Computed values

We ran EAM (force field) on hexagonal CoPt$_2$Cu (space group P$\bar{6}$m2) and found that its volume per atom is 12.7 A^3/atom.